Simulation summary

Within DFT-LDA, Pb₂TiHfO₆ in Pmm2 (remark: doubtful) is found to have an electron band mass of 0.96 m₀. Within DFT (PBEsol), RuPtS4 in Cmmm is found to have a V/N of 17.5 Å3/atom.